Simulation summary

Si(100)-(2×1):Br with one Br on each dimer atom, etch step (*Si)2SiBr2 + Cl(g) → (*Si)SiBr2Cl + *Si• (Cl• breaking the Si-Si back bond; once the site has reacted with 1 Br2), 1.18 nm² surface cell
functional: HSE06-D3(BJ)//r2SCAN+rVV10
remark: this method missed its lab check on barriers; includes the strain of a crowded layer; its electronic state is in doubt; one ligand starts as a bridge to another atom; other bonds change too; semilocal DFT tends to lower or remove radicals' barriers; without the halogen atom's spin-orbit coupling
TS energy relative to separated reactants: -0.09 eV

α-cristobalite SiO2(101) with 4.9 single silanols per nm², reaction O-Co(acac)2* + H2O → O-Co(OH)(acac)* + Hacac (co-reactant's ligand exchange; following O-H* + Co(acac)3 → O-Co(acac)2* + Hacac; the grafted Co is bonded to one O and one OH of the surface), 1.63 nm² cell
functional: rev-vdW-DF2//r2SCAN+rVV10
remark: r2SCAN+rVV10 missed its lab check on barriers; a lower path may exist; a spin crossing wasn't calculated; a structure isn't fully relaxed
transition state energy with respect to the isolated reactants: 0.14 eV

BPSG oxide with atomic ratios B/Si = 3/14 and P/Si = 2/14 (simulation cell Si28B6P4O75), reaction B-O + HBr → B-Br + H-O of one molecule with one B-O bond, one typical site, d(B–O) = 1.38 Å, ∠B–O–P = 142°, attacked B coordination 3 O, leaving O coordination 1 B + 1 P
functional: PBE0-D3(BJ) on r2SCAN+rVV10 geometries
remark: barely checked against measurements; the glass is a bond-switching model; probably about 0.2 eV too low, to judge by coupled cluster on molecules; a higher saddle may lie on the way
transition state energy ETS (referenced to the free gas and pristine glass): 1.62 eV
barrier height from the molecule's lowest-energy configuration adjacent to the bond: 1.64 eV

hydrogenated silicon-rich silicon nitride (SRN, a-SiN:H, H atomic fraction 13%) represented by Si52N56H16, reaction Si-H + NH3 → Si-NH2 + H2 of one molecule with one Si-H bond, one site selected for low TS energy, d(Si–H) = 1.49 Å, attacked Si with 2 H and 2 N neighbors, leaving H with 1 Si
functional: r2SCAN+rVV10
remark: barely checked against measurements; the glass is a bond-switching model; other bonds change too; probably about 0.2 eV too low, to judge by coupled cluster on molecules
transition state energy ETS (referenced to the free gas and pristine glass): 0.73 eV
barrier height from the molecule's lowest-energy configuration adjacent to the bond: 1.00 eV